Calculated properties

Q: What does DFT (r2SCAN) give for K2CuF5 (P4/mmm)?
A: The formation enthalpy is -2.45 eV atom⁻¹.

Task: estimate the DFT (r2SCAN) result for Mg2Ga5 (C2/m).
Answer: formation enthalpy -0.03 eV atom⁻¹
As measured, Mg2Ga5 (I4/mmm) has a formation enthalpy of -69.3 kJ/mol (referred to solid Mg and solid Ga).

Q: What does r2SCAN+rVV10 give for Sn₂Ca₆NS (Fm3̄m)?
A: The formation enthalpy is -1.22 eV atom⁻¹.

Task: estimate the r2SCAN+rVV10 result for C₁₃H₈Br₃NO (P1̄).
Answer: formation enthalpy -0.03 eV atom⁻¹

Q: What does r2SCAN+rVV10 give for C₁₀H₁₃NO₅ (P1̄)?
A: The formation enthalpy is -0.47 eV atom⁻¹.

Q: What does DFT (r2SCAN) give for GaCu₄La₂Si₃ (P4̄m2)?
A: The formation enthalpy is -0.56 eV atom⁻¹.

Q: What does DFT (r2SCAN) give for Pa2O4F (R-3m)?
A: The formation enthalpy is -3.90 eV atom⁻¹.

Q: What does DFT (r2SCAN) give for PtRhRu₄ (C2/m)?
A: The formation enthalpy is 0.03 eV atom⁻¹.

Task: estimate the DFT (r2SCAN) result for Hf2TiNi3PdAs4 (Pm).
Answer: formation enthalpy -0.78 eV atom⁻¹

Q: What does DFT (r2SCAN) give for Co₅MoZr₆ (Cmmm)?
A: The formation enthalpy is -0.25 eV atom⁻¹.

Q: What does DFT (r2SCAN) give for PdNi₆V₂ (C2/m)?
A: The formation enthalpy is -0.16 eV atom⁻¹.

Task: estimate the DFT (r2SCAN) result for HfCu₂Na₂Se₄ (C2/m).
Answer: formation enthalpy -1.07 eV atom⁻¹

Q: What does r2SCAN+U give for Ag7CuF12 (P-1)?
A: The formation enthalpy is -1.34 eV atom⁻¹.

Q: What does r2SCAN+rVV10 give for PuCsHBr₆ (P1)?
A: The formation enthalpy is -1.39 eV atom⁻¹.

Q: What does DFT (r2SCAN) give for PtRh₆Fe (P6̄m2)?
A: The formation enthalpy is -0.04 eV atom⁻¹.

Task: estimate the DFT (r2SCAN) result for CrNi7 (P4/mmm).
Answer: formation enthalpy 0.04 eV atom⁻¹